Task: estimate the rev-vdW-DF2 result for AlCl3* → AlCl2* + Cl* on Al/Co-terminated CoAl(110) with 3.3 preadsorbed PF3 per nm² (surface cell area 0.91 nm²) (remark: this method missed its lab check on clean surfaces' barriers; further bonds break past the saddle).
Answer: E_TS − E_IS, with the adsorbed reactant as initial state 0.34 eV, E_TS − E(gas-phase reactant) -1.56 eV and ΔE_a,app (covered − clean), with gas-phase reference states 0.04 eV

Task: estimate the rev-vdW-DF2 result for Zr(CH3C(CH2)CH3)Cl3* → ZrCl3* + CH3C(CH2)CH3* on the Al-terminated D0_23-ZrAl3(110) surface (remark: this method missed its lab check).
Answer: E_TS − E_IS, with the adsorbed reactant as initial state 1.22 eV

Q: What does RPBE//rev-vdW-DF2 give for the reaction Al(CH3)2ClI* → Al(CH3)2Cl* + I* on Al/Cu-terminated η2-CuAl(001) (axes b < c < a)?
A: The E_TS − E_IS, with the adsorbed reactant as initial state is 0.47 eV.

Q: What does r2SCAN+rVV10//rev-vdW-DF2 give for the reaction Ni(EtCp)2* → Ni(EtCp)* + (EtCp)* on Al-terminated Ni2Al3(10-11) (remark: the same calculation in rev-vdW-DF2 missed its lab check; may include the slab's own magnetism; DFT didn't follow the whole path; the saddle is mainly another motion than the bond's breaking)?
A: The E_TS − E_IS, with the adsorbed reactant as initial state is 0.73 eV and the E_TS − E(gas-phase reactant) is -1.06 eV.

Task: estimate the optB88-vdW//rev-vdW-DF2 result for RhH(CO)4* → Rh(CO)4* + H* on Rh(111) (remark: the same calculation in rev-vdW-DF2 missed its lab check; a bond is so stretched that an adsorbate may be little more than its pieces; it probably has a faster way to split).
Answer: E_TS − E_IS, with the adsorbed reactant as initial state 0.03 eV

Q: What does rev-vdW-DF2 give for the reaction Mo(C6H6)(CO)3* → Mo(cyclo[CCHCHCHCHCH])(CO)3* + H* on C6H6-precovered Mo(110), C6H6 density 1.7 nm⁻² (surface cell area 1.75 nm²) (remark: this method missed its lab check on clean surfaces' barriers; the barrier may be too high, as the path starts above the reactants' lowest state)?
A: The E_TS − E_IS, with the adsorbed reactant as initial state is 2.16 eV and the E_TS − E(gas-phase reactant) is -3.24 eV.

Q: What does optB88-vdW//rev-vdW-DF2 give for the surface reaction Si(CH3)3(OC(CF3)(CHC(CF3)(O)))(ads) → Si(CH3)2(OC(CF3)(CHC(CF3)(O)))(ads) + CH3(ads) on Cu(111) (remark: the same calculation in rev-vdW-DF2 missed its lab check)?
A: The E_TS − E_IS, with the adsorbed reactant as initial state is 1.85 eV and the E_TS − E(gas-phase reactant) is 0.85 eV.

Task: estimate the r2SCAN+rVV10//rev-vdW-DF2 result for the reaction Ru(C2H5)Cp(CO)2* → Ru(C2H5)(CO)2* + (Cp)* on Ru(10-15) precovered with 11.8 H per nm² (surface cell area 1.69 nm²) (remark: the same calculation in rev-vdW-DF2 missed its lab check on clean surfaces' barriers; the barrier may be too high, as the path starts above the reactants' lowest state; DFT didn't follow the whole path).
Answer: E_TS − E_IS, with the adsorbed reactant as initial state 1.12 eV and E_TS − E(gas-phase reactant) -1.47 eV

Q: What does rev-vdW-DF2 give for Al(CH3)2Cl* → Al(CH3)2* + Cl* on Al/Rh-terminated RhAl(110) with 7.9 preadsorbed CH3 per nm² (surface cell area 1.01 nm²) (remark: this method missed its lab check on clean surfaces' barriers; the saddle has no imaginary mode on a rigid slab; the layer rearranges into a higher form than its reference, and a lower one may exist)?
A: The E_TS − E_IS, with the adsorbed reactant as initial state is 2.40 eV and the E_TS − E(gas-phase reactant) is 1.80 eV.

Q: What does r2SCAN+rVV10//rev-vdW-DF2 give for the CH3CCH3* → CH3CCH2* + H* step on a θ-CuAl2(101) slab with mixed Al/Cu termination (remark: the same calculation in rev-vdW-DF2 missed its lab check)?
A: The E_TS − E_IS, with the adsorbed reactant as initial state is 0.93 eV.

Q: What does r2SCAN+rVV10//rev-vdW-DF2 give for the reaction MoH2Cp2* → MoHCp2* + H* on Si-terminated tetragonal MoSi2(112) precovered with 4.8 I per nm² (surface cell area 1.65 nm²) (remark: the same calculation in rev-vdW-DF2 missed its lab check on clean surfaces' barriers; the surface itself rearranges; the layer rearranges into a higher form than its reference, and a lower one may exist)?
A: The E_TS − E_IS, with the adsorbed reactant as initial state is 0.68 eV.

Task: estimate the rev-vdW-DF2 result for acac ligand detachment from Ir(acac)3* to give Ir(acac)2* + acac* on Ir(111) with B preadsorbed at 23.0 × 10¹⁴ atoms/cm² (1.61 nm² cell, acac: acetylacetonate) (remark: this method missed its lab check on clean surfaces' barriers; the layer has a lower arrangement that the search missed; the search may have missed a lower arrangement of the layer; the path may rise further; only an estimate, as no saddle converged).
Answer: E_TS − E_IS, with the adsorbed reactant as initial state 1.65 eV and E_TS − E(gas-phase reactant) -0.35 eV